Simulation summary

## TiSOCl6 (No. 2), under biaxial strain of -1% in the (001) plane
HSEsol results
computed E_g: 3.59 eV